{"formula": "HfTa2Zr3GaBi2", "sg": "Amm2", "xc": "MACE-MPA-0 (machine-learned potential)", "bulk modulus [GPa]": 108}
{"formula": "rhombohedral Cr2GaC(11-20)", "sg": "R3m, No. 160", "case": "t_film = 7.1 Å", "xc": "DFT (r2SCAN)", "remark": "doubtful", "density of states within about 0.2 eV of the Fermi level [states/eV per atom]": 0.503, "spin polarisation near the Fermi level [%]": 38.07, "largest spin moment on one atom [μB]": 2.898}
{"formula": "Mo3RuCo2Si3", "sg": "P3m1", "xc": "DFT-PBEsol", "lowest optical phonon at the zone centre (negative if imaginary) [cm⁻¹]": -66.05}
{"formula": "monoclinic ScIn4Ga3N8", "sg": "Cm, No. 8", "case": "Zn_In (site 2 of 4), 1 out of 8", "xc": "DFT-PBEsol", "substitution energy [eV]": 1.1}
{"formula": "cubic CaPd3S4", "sg": "Pm-3n, No. 223", "xc": "hybrid DFT (HSE06)", "theoretical gap between filled and empty levels [eV]": 0.048}
{"formula": "rhombohedral Li8NbO6", "sg": "R-3, No. 148", "case": "S_O, doped with 4.17% sulfur", "xc": "DFT (r2SCAN)", "remark": "doubtful: a missing or small moment may come from starting with too little spin, or none", "density of states within about 0.4 eV of the Fermi level [states/eV per atom]": 0.351}
{"formula": "Ti4CuAl3", "sg": "P3m1", "case": "Ga substituting for Al (next to 9 Al and 3 Cu), 1 in 12", "xc": "DFT (r2SCAN)", "substitution energy [eV]": 0.2}
{"formula": "perovskite CaNbO3(001)", "case": "t_film = 10.9 Å", "xc": "DFT (r2SCAN)", "work function [eV]": 2.8}
{"formula": "tetragonal Ba2Rh3PdSb4", "sg": "P-4m2, No. 115", "case": "Sb_Rh^{0} (5-fold site), supercell size: 30 atoms, reference: pure elements", "xc": "DFT (r2SCAN)", "defect formation energy [eV]": 1.1}
{"formula": "rhombohedral NiZrF6", "sg": "R-3, No. 148", "case": "V_Ni^{0}, supercell size: 32 atoms", "xc": "PBEsol+DMFT", "largest lasting moment of a d shell in the paramagnet [μB]": 1.868, "largest instantaneous moment of a d shell [μB]": 1.902}
{"formula": "cubic RhAu7", "sg": "Fm-3m, No. 225", "xc": "hybrid DFT (HSE06)", "density of states within about 0.4 eV of the Fermi level [states/eV per atom]": 0.418}
{"formula": "orthorhombic Cu2ZnO3(100)", "sg": "Pmmn, No. 59", "case": "t_film = 7.8 Å", "xc": "hybrid DFT (HSE06)", "theoretical band gap [eV]": 0.5}
{"formula": "monoclinic TiSn3S4Se4", "sg": "Pm, No. 6", "case": "V_S^{0} (site 1 of 4), supercell size: 24 atoms, reference: pure elements", "xc": "r²SCAN+D3(BJ)-ATM+SOC", "remark": "doubtful: it includes the strain energy of another functional's geometry", "defect formation energy [eV]": 1.9}
{"formula": "hexagonal Mg2PdAl(11-20)", "sg": "P63/mmc, No. 194", "case": "t_film = 10.9 Å", "xc": "vdW-DF-C09", "work function [eV]": 3.9}
{"formula": "EuPd3", "case": "(111) surface slab, thickness: approx. 7 Å", "xc": "DFT-PBEsol", "work function [eV]": 3.9}
{"formula": "rhombohedral Ag3SbSe3", "sg": "R-3, No. 148", "case": "V_Sb^{0}, supercell size: 28 atoms", "xc": "hybrid DFT (HSE06)", "theoretical widest gap near the Fermi level [eV]": 0.835, "theoretical gap between filled and empty levels [eV]": 0.000}